Computed values

Compound; Symmetry; System; Method; Remark; Result
trigonal Al3 Cu2; P3̄m1; unsupported 2.99-nm-thick nanosheet with (0001) faces, made, slab of 30 atomic layers cleaved to leave Al 0.95 Å above the underlying Cu plane on each face; RPBE on rescaled r2SCAN geometries; "this method missed its lab check on elements' work functions; run without spin, though it may be magnetic"; work function 4.26 eV
Si–Co–Si-terminated CoSi₂(111) dosed from the pristine state to 12.8 adsorbed Cl per nm²; -; simulation cell with a 1.10 nm² cross-section parallel to the surface; RPBE//r2SCAN+rVV10; a rebuilt layer, which a real surface needn't reach; "work function 5.15 eV; change in work function from the unmodified surface 0.10 eV"
cubic Al1 Sc1; Pm3̄m; unsupported 1.19-nm-thick nanosheet with (110) faces, made, 5-layer slab; PBEsol on rescaled r2SCAN geometries; this method missed its lab check on elements' work functions; work function 3.81 eV
Cl-covered Ta(110) at a coverage of 3.3 Cl atoms/nm², starting from the clean surface; -; simulation cell with a 0.92 nm² cross-section parallel to the surface; rev-vdW-DF2//r2SCAN+rVV10; r2SCAN+rVV10 missed its lab check on level shifts; "work function 4.51 eV; change in work function from the unmodified surface -0.42 eV"
Pd2Al3; P-3m1; free-standing 0.49 nm diameter [2-1-10] nanowire, 5 atoms per repeat, as Al3Pd2; PBEsol on rescaled r2SCAN geometries; "this method missed its lab check on elements' work functions; partly reconstructed from the ideal cut"; work function 3.93 eV
F-covered Nb(110) at a coverage of 4.3 F atoms/nm², starting from the clean surface; -; simulation cell with a 0.92 nm² cross-section parallel to the surface; RPBE//r2SCAN+rVV10; r2SCAN+rVV10 missed its lab check on level shifts; "work function 4.21 eV; change in work function from the unmodified surface -0.17 eV"
ZrSi2; Cmcm; free-standing 1.73 nm thick (010) film, 11 atomic layers, both faces Si-terminated and cut 2.14 Å above the next Zr layer; r²SCAN; this method missed its lab check on elements' work functions; work function 5.39 eV
cubic Ni; Fm3̄m; unsupported 1.84-nm-thick nanosheet with (110) faces, made, 15-layer slab; r2SCAN on rescaled PBEsol geometries; this method missed its lab check on elements' work functions; work function 4.28 eV
cubic Ag; Fm3̄m; unsupported 1.19-nm-thick nanosheet with (111) faces, made, 5 layers of atoms, upper face decorated with ordered nitrogen adatoms at an areal density of 6.9 nm⁻²; PBEsol on rescaled r2SCAN geometries; this method missed its lab check on elements' work functions; work function (mean of the top and bottom faces) 5.38 eV
ZrN; Fm-3m; free-standing 1.07 nm diameter [110] nanowire, 24 atoms per repeat, as Zr12N12; RPBE on rescaled r2SCAN geometries; this method missed its lab check on elements' work functions; work function 3.53 eV
Co(0001) at zero adsorbate coverage; -; simulation cell with a 0.63 nm² cross-section parallel to the surface; r2SCAN+rVV10; -; work function 5.07 eV
AlF adsorbed on Ir(100); -; 1.19 nm² of surface per periodic cell; rev-vdW-DF2; -; "work function (0.8 per nm²) 6.22 eV; mean Bader charge per adsorbate (0.8 per nm²) 1.28 e; work function (3.4 per nm²) 5.37 eV; mean Bader charge per adsorbate (3.4 per nm²) 1.31 e; work function (6.7 per nm²) 5.14 eV; mean Bader charge per adsorbate (6.7 per nm²) 1.30 e"